Computed values

- CBr3F3Ge (space group C2/m), at 2 GPa: HSE06+D3 conduction-band effective mass 1.39 m_0
- HgP2 (space group R3m): optPBE-vdW conduction-band effective mass 0.28 m_0
- tin disulfide (space group Fd-3m), at 3 GPa: PBEsol conduction-band effective mass 0.35 m_0
- MgSn2PbTe4 (space group P2/m): HSE06 (remark: doubtful: the gap is so narrow that the bands may be inverted) conduction-band effective mass 0.20 m_0
- Cd3STe2 (space group Imm2), -3% (001) biaxial strain, out-of-plane dimension fixed: PBEsol conduction-band effective mass 0.08 m_0
- CsCuF6 (space group R-3), (10-10) plane strained biaxially by +1.5%: AM05 conduction-band effective mass 3.83 m_0
- Sr2ZrSnO6 (space group Pmm2): r²SCAN+rVV10 conduction-band effective mass 0.37 m_0
- LiTiRhPb (space group F-43m): revTPSS (remark: doubtful) conduction-band effective mass 4.31 m_0